r²SCAN+rVV10 run on Rb2Ga12Se13 in P1 finished: volume per atom = 30 A^3/atom
r²SCAN run on Cs2Se2O5 in C2/c finished: volume per atom = 23 A^3/atom
r²SCAN run on MgC2 in P42/mnm finished: volume per atom = 13 A^3/atom
r²SCAN run on SrCaCu4O4 in I-4m2 finished: volume per atom = 14 A^3/atom